Simulation summary

compound	system	method	remark	C_Q (e²qQ/h) of ⁷¹Ga [MHz]
amorphous InGaZnO₄ (a-InGaZnO₄)	Ga atom (bonded to 5 O; 3.86 Å from the defect) at an O vacancy holding one H (charge +1; as H on metal; the missing O was bonded to 1 In, 1 Ga and 1 Zn; nearest metals In at 1.9 Å, Ga at 2.3 Å, Zn at 2.4 Å, In at 2.8 Å and In at 3.4 Å)	HSE06 on r2SCAN geometries	such values missed their lab check; a learned potential made the glass	-21.6